Computed values

1. tetragonal Sn2Mg6Ba (P4/mmm), neutral Sn-on-Mg antisite defect (Sn_Mg) (14-fold site), 36-atom supercell: rev-vdW-DF2 average DOS within approximately ±0.4 eV of the Fermi level 0.352 states/eV per atom
2. orthorhombic PdRh3Ba2Sb4 (C222), Ge at the Sb position (Ge_Sb) (site 2 of 3), 1 of 12 replaced: SG4 average DOS within approximately ±0.4 eV of the Fermi level 0.675 states/eV per atom
3. monoclinic MoTa4Se10 (Cm), Bi at the Ta position (Bi_Ta) (site 3 of 4), 1 of 12 replaced: r2SCAN+D3(BJ) average DOS within approximately ±0.4 eV of the Fermi level 0.474 states/eV per atom
4. NbFeB4 (P6/mmm): DFT-HSE06 average DOS within approximately ±0.4 eV of the Fermi level 0.226 states/eV per atom
5. orthorhombic Y3Mg5 (Cmmm), Li at the Mg position (Li_Mg) (site 3 of 3), 1 of 20 replaced: DFT-r2SCAN average DOS within approximately ±0.4 eV of the Fermi level 0.792 states/eV per atom
6. monoclinic MnTi2Se6 (C2/m): rVV10 average DOS within approximately ±0.4 eV of the Fermi level 0.435 states/eV per atom, spin polarization near the Fermi level -9.41 %, largest local spin magnetic moment μ_spin 2.818 μB
7. ZrMoSi (Pnma): rSCAN average DOS within approximately ±0.4 eV of the Fermi level 0.435 states/eV per atom
8. tetragonal AlCu4Au5 (P4/mmm): WC average DOS within approximately ±0.4 eV of the Fermi level 0.268 states/eV per atom
9. orthorhombic Al4Cu2NiIr (Cmm2), neutral Cu-on-Al antisite defect (Cu_Al) (site 2 of 3), 32-atom supercell: r2SCAN+rVV10 average DOS within approximately ±0.4 eV of the Fermi level 0.223 states/eV per atom
10. orthorhombic AlZr4N2 (Cmcm), O at the N position (O_N), 1 of 8 replaced: DFT (LDA) average DOS within approximately ±0.4 eV of the Fermi level 0.434 states/eV per atom
11. orthorhombic In6NPSb4 (Pmm2), neutral In monovacancy (V_In) (next to 2 N), 24-atom supercell: SCAN+rVV10 average DOS within approximately ±0.4 eV of the Fermi level 0.289 states/eV per atom
12. Y4As3Sb (Cmmm): DFT (LDA) average DOS within approximately ±0.4 eV of the Fermi level 0.139 states/eV per atom
13. tetragonal CoFeZr4 (I422), Mo at the Zr position (Mo_Zr), 1 of 16 replaced: DFT-r2SCAN average DOS within approximately ±0.4 eV of the Fermi level 0.998 states/eV per atom
14. monoclinic Zn5Au (P21/m): optB88-vdW average DOS within approximately ±0.4 eV of the Fermi level 0.257 states/eV per atom
15. TiAl (I41/amd), neutral Ti-on-Al antisite, 36-atom cell: DFT-PBEsol average DOS within approximately ±0.4 eV of the Fermi level 0.768 states/eV per atom
16. tetragonal Cu2TaTi3 (P4/mmm): HSEsol (remark: doubtful: this method may have relaxed the cell to another structure than the given one) average DOS within approximately ±0.4 eV of the Fermi level 0.759 states/eV per atom
17. TiV3 (Fm-3m), neutral V vacancy (next to 4 Ti and 4 V), 32-atom cell: DFT-PBEsol average DOS within approximately ±0.4 eV of the Fermi level 1.593 states/eV per atom
18. tetragonal SnPtRhSc (I-4m2): DFT-PBEsol average DOS within approximately ±0.4 eV of the Fermi level 0.469 states/eV per atom
19. tetragonal ScBaP (P4/nmm), neutral Sc-on-Ba antisite defect (Sc_Ba), 24-atom supercell: r2SCAN+rVV10 average DOS within approximately ±0.4 eV of the Fermi level 0.873 states/eV per atom
20. tetragonal InSnO4 (I-4m2): r2SCAN+D3(BJ) average DOS within approximately ±0.4 eV of the Fermi level 1.000 states/eV per atom
21. triclinic Au6HfMg5 (P-1): BEEF-vdW average DOS within approximately ±0.4 eV of the Fermi level 0.390 states/eV per atom
22. trigonal TiSi2 (P3212): MVS average DOS within approximately ±0.4 eV of the Fermi level 0.365 states/eV per atom
23. orthorhombic ordered Sc2In0.5Al0.5 (Amm2): r2SCAN+SOC average DOS within approximately ±0.4 eV of the Fermi level 1.075 states/eV per atom
24. orthorhombic Co3Ru3Ge2Si4 (Amm2), neutral Co-on-Ge antisite defect (Co_Ge), 36-atom supercell: HISS average DOS within approximately ±0.4 eV of the Fermi level 0.218 states/eV per atom, spin polarization near the Fermi level 30.70 %, net spin magnetisation per cell 10.86 μB, largest local spin magnetic moment μ_spin 1.744 μB